Calculated properties

- amorphous SiO₂ with 4.1 OH/nm², band of the antisymmetric Si-O stretch of OH bonded to Si (mixed with the bend of OH bonded to Si; one mode per cell) at the reacting site after the step O-H* + SiMe3Cl → O-SiMe3* + HCl, in-plane cell area of 1.5 nm²: rev-vdW-DF2 (remark: one small patch, and a learned potential made the glass; the product may have lower forms) mean length of the stretching bonds 1.617 Å
- the reaction ZrI4* → ZrI3* + I* on Al-terminated D023-ZrAl3(110): r²SCAN+rVV10//rev-vdW-DF2 (remark: this method puts whole depositions too far uphill) reaction energy (each species adsorbed separately) 0.09 eV
- cubic Y2O3 (Ia-3), Al on Y's site next to a vacancy of O, charge -1, spin 1/2, on the Y site with 6 O at a mean 2.28 Å, about C1 symmetry, nucleus: Y with 5 O at 2.24 to 2.36 Å, with the most spin: hybrid DFT (HSE06) net spin on the atom (in its Voronoi cell) 0.223 electrons, net s spin on the atom (in its PAW sphere) 0.005 electrons, net p spin on the atom (in its PAW sphere) 0.036 electrons, net d spin on the atom (in its PAW sphere) 0.102 electrons, net f spin on the atom (in its PAW sphere) 0.003 electrons
- α-Al₂O₃ (R-3c), Hᵢ–Zn_Al center, μ_tot(q = +2) = 2 μB, μ_tot(q = +1) = 1 μB: DFT (r2SCAN) (remark: it has rearranged away from the named sites; one vibration describes it poorly; one charge would lose its carrier to a band; from an extrapolated curve; such barriers missed their lab check, and real ones can be far lower) classical capture barrier from the configuration-coordinate curves (hole capture at charge +1) 0.62 eV
- N₂H₄* on F-precovered Ru(0001), 11.8 F nm⁻², in-plane cell area 1.02 nm²: rev-vdW-DF2 (remark: this method missed its lab check on clean surfaces) adsorption energy (negative if bound) -3.09 eV, change in adsorption energy from the clean surface (positive if weaker) -1.35 eV
- amorphous 10:1:1 indium-gallium-zinc oxide, hydroxyl's H at interstitial H (charge +1): HSE06 on r²SCAN geometries (remark: such values missed their lab check, which had only other elements; a learned potential made the glass; some sites aren't minima in HSE06; some sites include a lasting rearrangement of the glass) size of the quadrupole coupling C_Q of ²H (mean over the 13 sites where its O is bonded to 3 In) 0.234 MHz
- Ta2N (P-31m), Cr migration by the vacancy mechanism, on Ta's site, paired with a vacancy of Ta, rich limits set by the pure elements or spontaneous vacancies, ignoring other compounds: DFT (r2SCAN) (remark: this method missed its lab check; diffusion in real samples may be far faster) activation energy of diffusion with equilibrium vacancies (Ta-rich) 5.52 eV, activation energy of diffusion with equilibrium vacancies (N-rich) 3.97 eV
- amorphous Al₂O₃ film on amorphous InGaZn₄O₇, N on O's site with added H (charge 0; 6.8 Å into the amorphous InGaZn4O7 from the interface; nearest its centre are H at 1.4 Å, N at 1.4 Å and O at 1.6 Å) in a stack: PBEsol on HSE06 geometries (remark: atoms' shifts narrowly missed their lab check; one small model of the interface; includes a wider rearrangement of the stack) initial-state O 1s binding-energy shift caused by the defect (one atom 2.9 Å from the defect's centre) 0.30 eV, initial-state In 3d binding-energy shift caused by the defect (one atom 2.9 Å from the defect's centre) -0.34 eV, initial-state In 3d binding-energy shift caused by the defect (one atom 3.1 Å from the defect's centre) -0.18 eV, initial-state Zn 2p binding-energy shift caused by the defect (one atom 3.3 Å from the defect's centre) 0.10 eV, initial-state O 1s binding-energy shift caused by the defect (one atom 3.5 Å from the defect's centre) -0.09 eV, initial-state In 3d binding-energy shift caused by the defect (one atom 3.5 Å from the defect's centre) -0.18 eV
- aqueous conversion of [Zr(C2O4)2(OH)(H2O)3]⁻ (dodecahedral, singlet, ligand bound by 4 carboxyl O) to [Zr(C2O4)2(OH)(H2O)]⁻ (octahedral, singlet, ligand bound by 4 carboxyl O), balanced by liquid water; ligand, in any protonation state: oxalate: LC-ωPBE-D3(BJ)/SMD//B3LYP-D4 with no outer waters (remark: not checked against measurements) standard Gibbs energy change at 25 °C -4.6 kJ/mol
- O vacancy with added H and F near the a-HfO₂/a-SiO₂ interface, d_int = 0.3 Å (in a-HfO₂, from interface #1): DFT (r2SCAN) (remark: one site in one model; a lower structure may be missing; not checked against measurements) binding energy (positive if bound) relative to a free H atom and a free F atom (charge +2 before and after) 7.94 eV, binding energy (positive if bound) relative to a free H atom and a free F atom (Fermi level at the VBM of amorphous HfO2) 7.94 eV, binding energy (positive if bound) relative to a free H atom and a free F atom (Fermi level at mid-gap of amorphous HfO2) 8.16 eV
- diffusion of the interstitial C along the coincidence interface of NiAl(110) with Ta-terminated WC-type TaN(0001), 13:20 coincidence cell, rotation angle 16.1°, TaN strained by 1.5% and -0.6%: RPBE (remark: the same calculation in r2SCAN missed its lab check; an idealized interface) migration barrier (along [001]) 1.37 eV, migration barrier (along [1-10]) 1.37 eV, migration barrier in the easiest direction minus the bulk's 0.97 eV, migration barrier in the easiest direction minus the bulk's, plus the segregation energy -1.84 eV
- amorphous oxide of Ga and Zn in the atomic ratio 1:1, Zn atom (bonded to 4 O; 3.55 Å from the defect) at an O vacancy (charge +2; the missing O was bonded to 3 Ga; nearest metals Ga at 1.8 Å, Ga at 1.8 Å, Ga at 2.3 Å, Zn at 3.3 Å and Zn at 3.4 Å): DFT (r2SCAN) (remark: not checked against measurements; a learned potential made the glass; includes a lasting rearrangement of the glass; without the cell's charged background, about 0.2 eV higher per unit of positive charge; with the core hole its sign may differ) initial-state Zn 1s binding-energy shift (relative to its element's mean in the defect-free film) 0.17 eV, initial-state Zn 1s binding-energy shift (relative to the same atom without the defect) 0.28 eV
- monoclinic HfO₂(-111) fluorinated to 18.3 F atoms/nm², C atom (bonded to 3 H and C) of intact adsorbed EtCOOH, adsorbate coverage of 0.76 per nm²: r²SCAN+rVV10 (remark: the surface is metastable, as it has a lower form; a bond of the surface opens) bond length C-H 1.09 Å, bond length C-C 1.52 Å, height above the adsorbate-free surface's top heavy atom 2.0 Å
- Mo3Si (Pm-3n), Al migration by the vacancy mechanism, on Mo's site, paired with a vacancy of Mo: optB86b-vdW on r²SCAN geometries (remark: not checked against measurements) solute-vacancy binding energy (positive if they attract) 0.37 eV
- fluorinated β-Ga₂O₃(010) with surface densities of 2.9 nm⁻² terminal F and 8.7 nm⁻² bridging F, etch step *GaF3 + *O + HF(g) + H2O(g) → *GaF3-F + *O-H + H2O(g) (HF splitting its H-F bond over GaF3 and O, with H2O as the proton's relay), simulation cell of 1.37 nm²: rev-vdW-DF2//r²SCAN+rVV10 (remark: not checked against measurements; the surface is metastable, as it has a lower form) co-adsorption energy of both molecules before reaction (negative if bound) -2.37 eV, reaction energy (from the separated reactants to the separated products) -0.72 eV
- bixbyite In₂O₃ (Ia-3), Br_O defect, charge +2, spin 1/2, about C1 symmetry, nucleus: In with 5 O at 2.06 to 2.22 Å and 1 Br at 2.97 Å, 5.12 Å from the atom with the most spin: DD-PBE0 on HSE06 geometries quadrupole coupling eQVzz/h of ¹¹⁵In 153 MHz, net spin on the atom (in its Voronoi cell) 0.006 electrons